DFT results

SnSi2 (space group Fm-3m); r2SCAN+SOC (remark: doubtful: it includes the strain energy of another functional's geometry); heat of formation 0.91 eV atom⁻¹